compound; space group; theory; remark; mixing energy relative to VNi4 and CrNi4 in the I4/m structure [meV per atom]
VCrNi8; P4/m; WC; doubtful: it includes the strain energy of another functional's geometry; -1.049